Computed values

Formula; Space group; Case; Theory; Softest optical mode frequency at q = 0 (negative if unstable) [1/cm]
AgCuGa2O4; No. 187; P = 4.5 GPa; DFT-r2SCAN; 40.31